Computed values

Task: estimate the BEEF-vdW result for Al<sub>2</sub>MgSc (space group P4/mmm).
Answer: calculated density 2.73 g/cm³, decomposition energy (negative if stable) 28 meV atom⁻¹ and total DOS at the Fermi energy 0.33 per eV per atom

Q: What does r2SCAN+rVV10 give for As<sub>4</sub>Ga<sub>2</sub>MgSn (space group I-4)?
A: The calculated density is 4.88 g/cm³, the decomposition energy (negative if stable) is 20 meV atom⁻¹ and the cohesive energy E<sub>c</sub> is 3.35 eV atom⁻¹.

Measurements on Zn2SnO4 (spinel, Fd-3m) find a density of 6.393 g/cm³ (X-ray density).
Q: What does r2SCAN+rVV10 give for zinc orthostannate (space group P4<sub>1</sub>22)?
A: The calculated density is 6.47 g/cm³, the decomposition energy (negative if stable) is 2 meV atom⁻¹ and the cohesive energy E<sub>c</sub> is 4.36 eV atom⁻¹.

Task: estimate the r2SCAN result for Au<sub>4</sub>CeZn<sub>2</sub> (space group I4/mmm).
Answer: calculated density 13.41 g/cm³, decomposition energy (negative if stable) -15 meV atom⁻¹, cohesive energy E<sub>c</sub> 3.49 eV atom⁻¹ and total DOS at the Fermi energy 0.46 per eV per atom

Task: estimate the r2SCAN result for BaO<sub>6</sub>PdSe<sub>2</sub> (space group C2/c).
Answer: calculated density 4.77 g/cm³, decomposition energy (negative if stable) -2 meV atom⁻¹ and cohesive energy E<sub>c</sub> 4.20 eV atom⁻¹

Task: estimate the r2SCAN+rVV10 result for N<sub>6</sub>ScY<sub>5</sub> (space group C2/m).
Answer: calculated density 5.65 g/cm³, decomposition energy (negative if stable) 35 meV atom⁻¹ and cohesive energy E<sub>c</sub> 6.60 eV atom⁻¹

Experimentally, SrCu2GeS4 (trigonal) has a density of 4 g/cm³ (directly measured, not X-ray).
Task: estimate the r2SCAN result for SrCu2GeS4 (space group I-42m).
Answer: calculated density 4.23 g/cm³, decomposition energy (negative if stable) 48 meV atom⁻¹ and cohesive energy E<sub>c</sub> 4.06 eV atom⁻¹

Q: What does r2SCAN+rVV10 give for PbSnTe<sub>2</sub> (space group R-3m)?
A: The calculated density is 7.32 g/cm³, the decomposition energy (negative if stable) is 5 meV atom⁻¹ and the cohesive energy E<sub>c</sub> is 3.28 eV atom⁻¹.

Task: estimate the r2SCAN+rVV10 result for As<sub>2</sub>MgO<sub>6</sub> (space group P-31m).
Answer: calculated density 5.06 g/cm³, decomposition energy (negative if stable) -70 meV atom⁻¹ and cohesive energy E<sub>c</sub> 4.62 eV atom⁻¹

Q: What does r2SCAN give for AuNa<sub>3</sub>O (space group Pm-3m)?
A: The calculated density is 5.00 g/cm³ and the cohesive energy E<sub>c</sub> is 2.82 eV atom⁻¹.

Task: estimate the r2SCAN result for Co2CeAs2 (space group I4/mmm).
Answer: calculated density 8.17 g/cm³, decomposition energy (negative if stable) 41 meV atom⁻¹, cohesive energy E<sub>c</sub> 4.58 eV atom⁻¹ and total DOS at the Fermi energy 0.62 per eV per atom

Task: estimate the r2SCAN result for AgIrS2 (space group P21/m).
Answer: calculated density 7.71 g/cm³, decomposition energy (negative if stable) -3 meV atom⁻¹ and cohesive energy E<sub>c</sub> 4.37 eV atom⁻¹